Simulation summary

Ca3Se2S in P-3m1 by r2SCAN+rVV10 -> ΔE_hull 6 meV per atom, crystal binding energy relative to isolated atoms 4.90 eV per atom, calculated density 3.47 g/cc